minrecordite (CaZnC2O6), Al(C), 1/8 substitution; DFT-r2SCAN; lattice constant a 4.833 Å; lattice constant c 16.03 Å; mean distance from the doped site to its 3 nearest neighbours 1.760 Å; change in volume per atom 1.003 %